TaZn4 (#123), nonmagnetic calculation by r²SCAN => volume 14.9 Å³/atom
KBe4SbO7 (#156) by r²SCAN => volume 9.6 Å³/atom